Formula & Symmetry & Functional & Result \\
\hline
PuBa$_2$NaO$_6$ & Fm-3m & r²SCAN shifted to the HSE06 gap & static index of refraction (electronic only) 2.06; clamped-ion dielectric permittivity ε(∞) 4.24; optical constant n at 589 nm 2.13; V$_d$ 18; photon energy at which the direct absorption coefficient reaches 1 μm⁻¹ 3.52 eV; calculated absorption onset relative to the band gap 0.04 eV \\
SnZn$_2$F$_6$ & P-31m & r²SCAN shifted to the HSE06 gap & static index of refraction (electronic only) 1.67; clamped-ion dielectric permittivity ε(∞) 2.80; optical constant n at 589 nm 1.71; zero-frequency electronic birefringence Δn(0) 0.004; birefringence value (Δn) at λ = 589 nm 0.005; V$_d$ 28 \\